{"compound": "reduced-density amorphous InGaZnO4 (ρ = 5.53 g cm⁻³)", "system": "Zn atom (bonded to 4 O; 3.38 Å from the defect) at an O vacancy holding one H (charge +1; as H on metal; the missing O was bonded to 2 In and 1 Zn; nearest metals In at 2.1 Å, In at 2.1 Å, Zn at 2.7 Å, Zn at 3.6 Å and Zn at 3.6 Å)", "method": "r2SCAN meta-GGA", "remark": "such values missed their lab check; a learned potential made the glass", "⁶⁷Zn quadrupolar coupling constant C_Q [MHz]": -20.1, "EFG tensor asymmetry": 0.39}